(cyclopentadienyl)tris(dimethylamido)hafnium adsorbed on a full inhibitor layer of (dimethylamino)trimethylsilane (bound by SiMe3(NMe2) + H* → SiC3H9* + C2H7N; 2.8 per nm²) on amorphous SiO2 with 4.1 OH per nm² (1.45 nm² cell) was studied in transition-state theory on optB88-vdW//r2SCAN+rVV10 (remark: not checked against measurements; one patch of a glass that a learned potential made; the slab has a lower form; with estimated vibrations), where its log10 of the rate constant of molecular desorption in s⁻¹ (150 °C) equals 9.4, its log10 of the rate constant of molecular desorption in s⁻¹ (250 °C) equals 11.3 and its log10 of the rate constant of molecular desorption in s⁻¹ (350 °C) equals 12.5.
Within transition-state theory on rev-vdW-DF2//r2SCAN+rVV10, H2O adsorbed on a full inhibitor layer of (dimethylamino)trimethylsilane (bound by SiMe3(NMe2) → SiC5H14N* + ½ H2; 1.9 per nm²) on bare Ru(0001) surface (1.57 nm² supercell) (remark: r2SCAN+rVV10 missed its lab check on layers' densities and losses) is found to have a log10 of the rate constant of molecular desorption in s⁻¹ (150 °C) of 12.4.
Tetrakis(dimethylamido)molybdenum adsorbed on a full inhibitor layer of bis(dimethylamino)dimethylsilane (bound by SiMe2(NMe2)2 + H* → SiC4H12N* + C2H7N; 1.8 per nm²) on amorphous Al2O3 with 7.2 OH per nm² (1.11 nm² cell) was studied in transition-state theory on r2SCAN+rVV10 (remark: not checked against measurements; one patch of a glass that a learned potential made; the slab has a lower form; with estimated vibrations), where its log10 of the rate constant of molecular desorption in s⁻¹ (150 °C) equals 12.7.
Tetrakis(ethylmethylamido)hafnium adsorbed on a full inhibitor layer of aniline (bound by aniline + OH* → C6H6N* + H2O; 4.2 per nm²), less one molecule per cell, on amorphous HfO₂ with 6.7 OH/nm² (1.19 nm² supercell) was studied in transition-state theory on rev-vdW-DF2//r2SCAN+rVV10 (remark: not checked against measurements; crowded by its periodic images; one patch of a glass that a learned potential made; with estimated vibrations), where its log10 of the rate constant of molecular desorption in s⁻¹ (150 °C) equals 12.3.
H2 adsorbed on amorphous Si3N4 with 4.3 NH2 and 4.3 NH per nm², carrying the product of N-H* + MoCl5 → N-MoCl4* + HCl (1.16 nm² cell) was studied in transition-state theory on rev-vdW-DF2//r2SCAN+rVV10 (remark: not checked against measurements; one patch of a glass that a learned potential made; the precursor's own reaction is doubtful; the slab has a lower form), where its log10 of the rate constant of molecular desorption in s⁻¹ (150 °C) equals 12.7, its log10 of the rate constant of molecular desorption in s⁻¹ (250 °C) equals 12.7, its log10 of the rate constant of molecular desorption in s⁻¹ (350 °C) equals 12.6 and its log10 of the rate constant of molecular desorption in s⁻¹ (450 °C) equals 12.6.
Bis(diethylamino)silane adsorbed on a full inhibitor layer of (dimethylamino)trimethylsilane (bound by SiMe3(NMe2) → SiC5H14N* + ½ H2; 2.0 per nm²) on bare Mo(110) surface (1.54 nm² supercell) was studied in transition-state theory on optB88-vdW//r2SCAN+rVV10 (remark: not checked against measurements; with estimated vibrations), where its log10 of the rate constant of molecular desorption in s⁻¹ (150 °C) equals 10.9 and its log10 of the rate constant of molecular desorption in s⁻¹ (250 °C) equals 12.4.
Within transition-state theory on optB88-vdW//r2SCAN+rVV10, bis(cyclopentadienyl)dihydridomolybdenum adsorbed on a full inhibitor layer of acetic acid (bound by AcOH → C2H3O2* + ½ H2; 7.4 per nm²) on bare W(110) (1.48 nm² cell) (remark: not checked against measurements; with estimated vibrations) is found to have a log10 of the rate constant of molecular desorption in s⁻¹ (150 °C) of 11.1, a log10 of the rate constant of molecular desorption in s⁻¹ (250 °C) of 12.3 and a log10 of the rate constant of molecular desorption in s⁻¹ (350 °C) of 13.0.
Within transition-state theory on optB88-vdW//r2SCAN+rVV10, tetrakis(dimethylamido)hafnium adsorbed on a full inhibitor layer of ethanol (bound by EtOH → C2H5O* + ½ H2; 4.7 per nm²), less one molecule per cell, on bare Cu(111) surface (1.48 nm² supercell) (remark: not checked against measurements; the inhibitors move aside, over an unknown barrier; with estimated vibrations) is found to have a log10 of the rate constant of molecular desorption in s⁻¹ (150 °C) of 11.7.
Within transition-state theory on ωB97M-V//r2SCAN+rVV10, SiHCl3 adsorbed on Si(100)-(2×1) with two H per dimer, one on each dimer atom (1.18 nm² supercell) (remark: not checked against measurements) is found to have a log10 of the rate constant of molecular desorption in s⁻¹ (150 °C) of 12.6.
Within transition-state theory on optB88-vdW//r2SCAN+rVV10, tetrakis(dimethylamido)hafnium adsorbed on a full inhibitor layer of butylphosphonic acid (bound by BuPO3H2 → PC4H10O3* + ½ H2; 5.6 per nm²) on clean TiN(100) surface (1.78 nm² supercell) (remark: not checked against measurements; its electronic state is in doubt; with estimated vibrations) is found to have a log10 of the rate constant of molecular desorption in s⁻¹ (150 °C) of 11.6.